At the r2SCAN+rVV10 level, Na<sub>3</sub>BeH<sub>5</sub> [I4/mcm, no. 140] shows an E<sub>f</sub> of -0.3 eV atom⁻¹.